First-principles data

YV2Al20 (Fd-3m), Al and Y on each other's sites, charge: 0 by r2SCAN → energy to exchange two nearby atoms 1.00 eV